[PBE+U] LiCaCrF6 in P-31c: net magnetic moment μ = 0.33 μB/atom
[PBE] trigonal Pt4CoAl3 in P3m1: net magnetic moment μ = 0.16 μB/atom
[HSEsol] VSn2S5Se in P3m1, -2.4% uniaxial strain along [1-100]: net magnetic moment μ = 0.12 μB/atom
[HSE06] cubic MoFe2Al in Fm-3m (remark: not the ground state; doubtful): net magnetic moment μ = 0.24 μB/atom
[WC] ErTaC2 in R-3m: net magnetic moment μ = 0.69 μB/atom
[PBE+U] Ni2AsO5 in I41/amd: net magnetic moment μ = 0.38 μB/atom
[HSE06] CrSi in P63/mmc, spins alternating (0001) planes: net magnetic moment μ = 0.00 μB/atom
[PBEsol] tetragonal CrRuCuGa in P4mm, under an applied pressure of 12 GPa: net magnetic moment μ = 0.00 μB/atom
[MS2] cubic FeIrMn2 in Fm-3m, -1% [001] uniaxial strain: net magnetic moment μ = 1.76 μB/atom
[PBE] hexagonal Mg10RhNi3 in P6_3/mmc: net magnetic moment μ = 0.00 μB/atom
[r2SCAN] hübnerite (MnWO4): net magnetic moment μ = 0.00 μB/atom
[PBEsol] VSe2, sheet, on the lattice of SnSe2: net magnetic moment μ = 0.34 μB/atom